Simulation summary

Q: What does r²SCAN give for tetragonal K3NiO2 in P42/mnm (-3% (110) biaxial strain, out-of-plane dimension fixed) (remark: doubtful: the average over energy may be far from the value at the Fermi level itself, and can even change the other way)?
A: The density of electronic states g(E) within roughly 0.4 eV on either side of the Fermi level is 0.467 states/eV per atom.

Q: What does PBEsol give for monoclinic YPtSiGe in Cm?
A: The density of electronic states g(E) within roughly 0.4 eV on either side of the Fermi level is 0.319 states/eV per atom and the energy relative to the ordered C2/m structure is 5.213 meV/atom.

Task: estimate the r²SCAN-L result for orthorhombic CoAl2SO8 in Cmmm (+1.6% (001) biaxial strain, out-of-plane dimension fixed).
Answer: density of electronic states g(E) within roughly 0.4 eV on either side of the Fermi level 0.155 states/eV per atom, spin polarization near the Fermi level -68.48 % and largest on-site spin moment 0.672 μB

Q: What does PBEsol give for monoclinic Ta2Se in C2/m?
A: The density of electronic states g(E) within roughly 0.4 eV on either side of the Fermi level is 0.515 states/eV per atom.

Task: estimate the r²SCAN+rVV10+SOC result for trigonal ZrSnPt3Se10 in P3m1.
Answer: density of electronic states g(E) within roughly 0.4 eV on either side of the Fermi level 0.140 states/eV per atom

Q: What does vdW-DF-C09 give for PtNi8 in I4/mmm (spins ferromagnetic)?
A: The density of electronic states g(E) within roughly 0.4 eV on either side of the Fermi level is 1.544 states/eV per atom, the spin polarization near the Fermi level is -60.27 % and the largest on-site spin moment is 0.654 μB.

Task: estimate the r²SCAN+SOC result for CrAl2 in Pnma (spins alternating (010) planes).
Answer: density of electronic states g(E) within roughly 0.4 eV on either side of the Fermi level 0.447 states/eV per atom, largest on-site spin moment 3.148 μB, highest atom-resolved orbital moment m_L in absolute value 0.011 μB and ΔE vs. ferromagnetic start -147.9 meV per Cr atom

Task: estimate the LDA result for trigonal Pd5Ni2Si2Ge2 in P3m1.
Answer: density of electronic states g(E) within roughly 0.4 eV on either side of the Fermi level 0.382 states/eV per atom

Q: What does r²SCAN+rVV10 give for tetragonal Ni12AlP3 in P4/mmm (ε_biax = +1.6% in the (100) plane)?
A: The density of electronic states g(E) within roughly 0.4 eV on either side of the Fermi level is 0.752 states/eV per atom.

Task: estimate the r²SCAN+rVV10 result for monoclinic TiSn3S4Se4 in Pm (under uniaxial strain of -1.5% in the [010] direction).
Answer: density of electronic states g(E) within roughly 0.4 eV on either side of the Fermi level 0.176 states/eV per atom, energy relative to the unstrained structure 1.963 meV/atom and uniaxial stress (tension positive) -1.432 GPa

Q: What does r²SCAN give for monoclinic Cu4SiGeTe6 in Cm (-2.4% (100) biaxial strain, out-of-plane dimension fixed)?
A: The density of electronic states g(E) within roughly 0.4 eV on either side of the Fermi level is 0.186 states/eV per atom, the energy relative to the unstrained structure is 13.68 meV/atom and the mean in-plane stress σ_∥ (positive = tensile) is -3.682 GPa.

Q: What does WC give for In2Sb2Al3As7 in R3m?
A: The density of electronic states g(E) within roughly 0.4 eV on either side of the Fermi level is 0.324 states/eV per atom.

Q: What does HISS give for hexagonal YZnSb in P63/mmc?
A: The density of electronic states g(E) within roughly 0.4 eV on either side of the Fermi level is 0.462 states/eV per atom.

Task: estimate the r²SCAN result for cubic BaPtSi in P213.
Answer: density of electronic states g(E) within roughly 0.4 eV on either side of the Fermi level 0.273 states/eV per atom

Task: estimate the HISS result for rhombohedral Ag3Mn3VS8 in R-3m (ε_biax = -0.75% in the (0001) plane).
Answer: density of electronic states g(E) within roughly 0.4 eV on either side of the Fermi level 0.105 states/eV per atom, spin polarization near the Fermi level 99.91 %, largest on-site spin moment 4.190 μB, energy relative to the unstrained structure 0.579 meV/atom and mean in-plane stress σ_∥ (positive = tensile) -0.709 GPa

Task: estimate the r²SCAN+rVV10 result for GeSi4C7 in Amm2.
Answer: density of electronic states g(E) within roughly 0.4 eV on either side of the Fermi level 0.191 states/eV per atom

Q: What does PBEsol give for cubic HfC12 in Fm-3m (at the lattice parameters of HfB12)?
A: The density of electronic states g(E) within roughly 0.4 eV on either side of the Fermi level is 0.429 states/eV per atom.

Task: estimate the MS-B86bl result for orthorhombic In3B5N6As2 in Pmm2.
Answer: density of electronic states g(E) within roughly 0.4 eV on either side of the Fermi level 0.307 states/eV per atom

Q: What does PBEsol give for orthorhombic Mn3Co2PtNi2 in Fmm2 (remark: doubtful)?
A: The density of electronic states g(E) within roughly 0.4 eV on either side of the Fermi level is 1.169 states/eV per atom, the Hill shear modulus is 108.9 GPa, the E_VRH is 275.8 GPa, the largest on-site spin moment is 2.799 μB, the Hill-averaged Poisson ratio is 0.266 and the longitudinal sound velocity v_l (polycrystalline) is 5.630 km s⁻¹.

Q: What does HSE12s give for tetragonal SrCu4Sn2 in I4/mcm (+2.4% (001) biaxial strain, out-of-plane dimension fixed)?
A: The density of electronic states g(E) within roughly 0.4 eV on either side of the Fermi level is 0.259 states/eV per atom and the mean in-plane stress σ_∥ (positive = tensile) is 3.454 GPa.

Task: estimate the PBEsol result for Cr2MoVN4 in P-6m2 (P-6m2 order with 18% unlike pairs).
Answer: density of electronic states g(E) within roughly 0.4 eV on either side of the Fermi level 0.518 states/eV per atom

Q: What does TM give for orthorhombic Mn3Ir13 in Amm2 (remark: not the ground state)?
A: The density of electronic states g(E) within roughly 0.4 eV on either side of the Fermi level is 0.949 states/eV per atom, the spin polarization near the Fermi level is 13.04 % and the largest on-site spin moment is 3.023 μB.

Task: estimate the vdW-DF result for trigonal Ni7AuSn8 in P-3m1.
Answer: density of electronic states g(E) within roughly 0.4 eV on either side of the Fermi level 0.547 states/eV per atom

Q: What does PBEsol give for triclinic ordered Hf2.5Zr0.5Se4 in P1 (uniaxial ε_[001] = +1%, ε_⊥ = 0)?
A: The density of electronic states g(E) within roughly 0.4 eV on either side of the Fermi level is 0.504 states/eV per atom, the energy relative to the unstrained structure is 1.069 meV/atom and the uniaxial stress (tension positive) is 1.593 GPa.

Q: What does rev-vdW-DF2 give for trigonal Hf4ZrS9Te in P3m1?
A: The density of electronic states g(E) within roughly 0.4 eV on either side of the Fermi level is 0.185 states/eV per atom.

Q: What does rSCAN give for orthorhombic ordered Nb0.75Ta0.25O2 in Pmmm?
A: The density of electronic states g(E) within roughly 0.4 eV on either side of the Fermi level is 0.418 states/eV per atom.

Task: estimate the r²SCAN result for tetragonal Zr4RhGa in P4/mcc (at the lattice parameters of Zr4CoGa).
Answer: density of electronic states g(E) within roughly 0.4 eV on either side of the Fermi level 1.112 states/eV per atom

Q: What does PBEsol give for monoclinic La6Bi3PSe2 in C2/m?
A: The density of electronic states g(E) within roughly 0.4 eV on either side of the Fermi level is 0.402 states/eV per atom, the Hill shear modulus is 33.89 GPa, the E_VRH is 86.32 GPa, the Hill-averaged Poisson ratio is 0.273, the longitudinal sound velocity v_l (polycrystalline) is 3.842 km s⁻¹ and the polycrystalline shear wave velocity is 2.146 km s⁻¹.

Q: What does rev-vdW-DF2 give for trigonal HfTi4Se5Te5 in P3m1?
A: The density of electronic states g(E) within roughly 0.4 eV on either side of the Fermi level is 0.492 states/eV per atom.

Q: What does PBEsol give for V2CrRh5 in Imm2?
A: The density of electronic states g(E) within roughly 0.4 eV on either side of the Fermi level is 0.939 states/eV per atom, the spin polarization near the Fermi level is -5.23 %, the largest on-site spin moment is 1.232 μB and the relative energy vs. the Amm2 ordering with 100% heteroatomic pairs is 8.334 meV/atom.

Task: estimate the MS1 result for Sr2HfSbO6 in P21/c.
Answer: density of electronic states g(E) within roughly 0.4 eV on either side of the Fermi level 0.192 states/eV per atom

Task: estimate the r²SCAN result for tetragonal Ti4MoGa in P4/mcc.
Answer: density of electronic states g(E) within roughly 0.4 eV on either side of the Fermi level 1.168 states/eV per atom, Hill shear modulus 35.59 GPa, E_VRH 97.84 GPa, second-order elastic constant C11 162.7 GPa, second-order elastic constant C12 128.2 GPa and second-order elastic constant C13 94.75 GPa